{"compound": "V4GaGeC2", "space_group": "P-6m2", "system": "(11-20) surface, 4.4 Å film", "method": "r2SCAN", "work function [eV]": 3.92}
{"compound": "tetragonal La1 Nb1 O8 Zr2", "space_group": "I-4", "system": "neutral lithium interstitial defect, cell size N_atoms = 24", "method": "PBEsol", "total spin magnetic moment of the cell [Bohr magnetons]": 1, "maximum site-projected spin moment [Bohr magnetons]": 0.254}
{"compound": "orthorhombic Cu5 Pt7", "space_group": "Pmm2", "method": "EAM (force field)", "K_0 [GPa]": 202}
{"compound": "cubic iron monosilicide", "space_group": "Pm-3m", "method": "r2SCAN", "N(E) within ~0.4 eV of E_F [states/eV per atom]": 0.455}